DFT results

At the r²SCAN level, Rh12Te5 (I4/m) shows a magnetic moment per atom of 0.00 μB per atom.
According to HSE06, AlInTe3 (Cc) has a computed direct band gap of 1.86 eV.
According to r²SCAN, TcLi3O4 (I-42m) has a maximum local magnetic moment of 0.93 Bohr magnetons, a magnetisation μ_0M of 0.26 T and a magnetic energy difference ΔE = E_other − E_FM (lowest-energy other order) of 2 meV per magnetic atom.
According to r²SCAN, Al2Zn3Se6 (R3) has a shear modulus G of 26 GPa and an E of 66 GPa.
At the DD-r2SCANH with spin-orbit coupling level, K2TlLa3Se6 (C2/m) shows a bandgap difference (lowest direct − fundamental, DD-r2SCANH) of 0.30 eV.
At the r²SCAN level, GaNaSi2O6 (P-4) shows an E_form of -2.61 eV per atom.
According to LDA, Al3Mn5Ca2 (I4/mmm) has a μ₀M (noncollinearity allowed) of 0.32 T and a stabilization energy of the lowest collinear or noncollinear state relative to the ferromagnet of 100 meV per magnetic atom.
According to DD-r2SCANH with spin-orbit coupling, CsBaCl3 (Pnma) has a computed band-gap energy of 8.41 eV.
According to r2SCAN+rVV10, Al3AsO6 (R-3) has an ε_s of 7.8.
According to r²SCAN, half-Heusler BiPtLa (F-43m) has a density ρ of 10.80 g/cm3, a formation energy ΔE_cp relative to the most competing phases of -72 meV/atom, an E_coh per atom of 5.13 eV per atom and an electronic density of states at the Fermi level N(E_F) of 0.006 per eV per atom.
At the r2SCAN+U, with Eu²⁺ and U = 5 eV level, EuSr3O4 (C2/m) shows an E_g (r2SCAN+U, 4f electrons included) of 1.30 eV.
At the GGA-PBE level, TiYBSe (P6_3mc) shows a bulk modulus B_0 of 103 GPa.